First-principles data

Calculations on gaseous CdI2⁻ (doublet, anion of: cadmium diiodide) with ωB97X-D3(BJ) yield a Cd partial atomic charge (Hirshfeld) of 0.06 e, a partial charge per I atom (Hirshfeld) of -0.53 e, a net Hirshfeld spin population at the Cd site of 0.70 and a Hirshfeld spin population on each I atom of 0.15.
With ωB97X-D3(BJ), we obtain for gaseous CdH2⁻ (doublet, anion of: cadmium dihydride) (remark: the ion is at best metastable) a Cd partial atomic charge (Hirshfeld) of -0.46 e, a partial charge per H atom (Hirshfeld) of -0.27 e, a net Hirshfeld spin population at the Cd site of 0.87 and a Hirshfeld spin population on each H atom of 0.07.
Calculations on gaseous CdCl2⁺ (doublet, cation of: cadmium dichloride) with ωB97X-D3(BJ) yield a Cd partial atomic charge (Hirshfeld) of 0.81 e, a least positive Hirshfeld partial charge among the chlorine atoms of -0.15 e, a most positive Hirshfeld charge on a single Cl atom of 0.35 e, a net Hirshfeld spin population at the Cd site of 0.02, a lowest spin population on an individual chlorine atom from Hirshfeld analysis of 0.01 and a max. Hirshfeld spin on any one Cl atom of 0.97.
With ωB97X-D3(BJ), we obtain for gaseous CdI⁺ (singlet, cation of: cadmium monoiodide) a Cd partial atomic charge (Hirshfeld) of 0.92 e and an I partial atomic charge (Hirshfeld) of 0.08 e.
Calculations on gaseous Cd(OH) (name: hydroxocadmium) with ωB97X-D3(BJ) yield a Cd partial atomic charge (Hirshfeld) of 0.35 e, a hydroxo ligand Hirshfeld charge q(OH) of -0.35 e, a net Hirshfeld spin population at the Cd site of 0.81 and an unpaired spin population on the hydroxyl ligand from Hirshfeld analysis of 0.19.